Computed values

| Crystal | Space group | System | observed | Functional | Theoretical E_g [eV] |
|---|---|---|---|---|---|
| SrSnO3 | Cmcm | +0.8% uniaxial strain along [100] | unstrained SrSnO3 (Pnma): band gap 3.93 eV | DFT-HSE06 | 4.0 |
| Cs2AgCl | P4/mmm | - | - | MGGAC | 0.8 |